[DFT (r2SCAN)] Cs3TaO4 (space group I-42m), (100) surface, 9.2 Å film: γ_surf = 0.35 J m⁻²
[DFT (LDA)] Sr2CoMoO6 (space group I4/m), La substituting for Sr, 1 in 6 (remark: not the ground state): DOS within ~0.4 eV of E_F = 0.337 states/eV per atom, spin polarization around the Fermi energy = -72.34 %, total magnetic moment per cell = 8.018 μ_B, maximum site-projected spin moment = 2.447 μ_B
[DFT-PBEsol] WP2 (space group C2/m), Sr substituting for W, 1 in 12: substitution energy = 3.30 eV
[PET-OMat-S (machine-learned potential)] ZnRhMg (space group I4/mmm, no. 139), (0 0 1) surface, 13.6-Å-thick slab: γ_surf = 0.70 J m⁻²
[optB88-vdW] CrVO4-type AlPO₄, Sn_P defect, 1/8 substitution (remark: doubtful: it includes the strain energy of another functional's geometry): substitution energy = 6.19 eV
[r2SCAN+D3(BJ)] Ruddlesden–Popper V₂Sr₃O₇, As_O defect (site 2 of 3), 1/28 substitution (remark: doubtful: the cells may be in different spin or electronic states, so their differences needn't come from the stated change): substitution energy = 5.79 eV
[PET-OMat-S (machine-learned potential)] InAu₃Y₃Mg₂ (space group Amm2, no. 38): V/N = 23.1 Å^3/atom
[HSEsol] ZrIn₂Te₃ (space group C2/m, no. 12), (0 1 0) surface, 12.8-Å-thick slab: calculated energy gap = 0.44 eV
[SOGGA11] Ti₆Na₂O₁₃ (space group C2/m, no. 12), Pb_Na defect, 1/4 substitution (remark: doubtful: it includes the strain energy of another functional's geometry): substitution energy = 2.89 eV
[DFT-PBEsol] PbCuAsO₄ (space group P1̄, no. 2): calculated direct band gap = 2.042 eV
[hybrid DFT (HSE06)] La₂UO₆ (space group P3̄m1, no. 164): calculated energy gap = 3.25 eV
[r2SCAN+D3(BJ)] HfTi2Te6 (space group P-31m), sheet, 1 layer: cleaving energy = 0.40 J m⁻²
[r2SCAN+rVV10] AcRhH6 (space group R-3m), Co substituting for Rh, 1 in 4: calculated largest eigenvalue gap in the neighborhood of the Fermi level = 2.131 eV, calculated electronic gap between occupied and empty levels = 2.131 eV
[rVV10] GaIn₃Se₃S (space group Pmc2₁, no. 26): min. optical phonon freq. at Γ (imag. as negative) = 16.57 1/cm
[PBEsol+U] scheelite-type CaMoO4 (space group I41/a), Co substituting for Ca, 25% Co: total magnetic moment per cell = 3 μ_B, maximum site-projected spin moment = 2.721 μ_B
[DFT (r2SCAN)] Sc2PSb (space group P4/mmm): DOS within ~0.4 eV of E_F = 0.130 states/eV per atom
[MACE-MPA-0 (machine-learned potential)] Cd₆S₂Se₃Te (space group P31m, no. 157): min. optical phonon freq. at Γ (imag. as negative) = 36.24 1/cm
[TASK] Mn5Si3-type Nb₅Si₃, W_Si defect, 1/12 substitution: DOS within ~0.4 eV of E_F = 0.569 states/eV per atom
[rev-vdW-DF2] ZrSHCl (space group R3m, no. 160): min. optical phonon freq. at Γ (imag. as negative) = 186.2 1/cm
[HSEsol] SnPd₅Se₂ (space group I4/mmm, no. 139), ultrathin sheet, layer number N = 1: WF = 5.15 eV
[AM05] TiScBa₂O₆ (space group Fm3̄m, no. 225) (remark: doubtful): V/N = 13.5 Å^3/atom
[DFT (r2SCAN)] AlPt₂Cr (space group P4/mmm, no. 123), Va_Al× defect, 32-atom simulation cell: average outward movement of the atoms coordinating the defect site = -0.012 angstrom, largest displacement magnitude among host-lattice atoms = 0.117 angstrom
[DFT (r2SCAN)] Pb₃Zr₅Sb (space group P6₃/mcm, no. 193), In_Pb defect, 1/12 substitution: DOS within ~0.4 eV of E_F = 0.496 states/eV per atom
[evGW0@r2SCAN] chalcopyrite SnZnP₂: calculated largest eigenvalue gap in the neighborhood of the Fermi level = 1.637 eV, calculated electronic gap between occupied and empty levels = 1.637 eV [experimental value: band gap = 1.66 eV (chalcopyrite, at Γ)]
[SevenNet-0 (machine-learned potential)] TaTi (space group Cmmm, no. 65): enthalpy of formation = -0.02 eV per atom
[rSCAN] B₂PSb (space group R3m, no. 160), (112̄0) surface, 8.6-Å-thick slab: E_vac − E_CBM = 4.77 eV
[DFT-PBEsol] AuNb₂Ta₃ (space group P4/mmm, no. 123), (1 1 0) surface, 9.4-Å-thick slab: γ_surf = 2.38 J m⁻²
[rVV10] GaScN₂ (space group R3̄m, no. 166): calculated energy gap = 1.44 eV
[DFT (r2SCAN)] ZrHfSbAs (space group P6₃mc, no. 186), Ti_Zr defect, 1/8 substitution: substitution energy = 0.72 eV
[PBEsol+SOC] AlNiCoNb (space group F4̄3m, no. 216), (1 1 0) surface, 4.2-Å-thick slab: DOS within ~0.2 eV of E_F = 1.073 states/eV per atom, maximum site-projected spin moment = 0.257 μ_B, maximum absolute local orbital moment = 0.011 μ_B
[HISS] AlInBP₃ (space group Pmn2₁, no. 31): average electron effective mass = 0.34 m_e
[DFT-PBEsol] InCu₃Se₄ (space group I4̄2m, no. 121): V/N = 21.7 Å^3/atom